1. Cu adatom (single) on Cu(111), top layer Cu_3Pb in composition: r2SCAN+rVV10 (remark: the added element's arrangement is assumed) shortest adatom–Cu bond length at the global-minimum site 2.37 Å, elevation above the unadsorbed surface's outermost atom at the energetically lowest site 0.79 Å, Bader charge at the preferred adsorption site -0.01 e, magnitude of the adatom's Hirshfeld magnetic moment (spin only) at the lowest-energy site 0.00 μB